{"compound": "GaInY2S6", "space_group": "No. 187", "method": "PET-MAD-S 1.6 (machine-learned potential)", "atomic volume [Å3/atom]": 23.7}